Q: What does GGA-PBE give for a neutral Ag vacancy in AgPb [Pm-3m] (32-atom cell, Ag-rich)?
A: The E_f is 0.04 eV.

Q: What does PET-OMat-S (machine-learned potential) give for a neutral missing platinum atom in PtNiGeSi [P21/m] (32-atom host supercell, chemical potentials taken from the elemental phases)?
A: The E_f is 2.04 eV.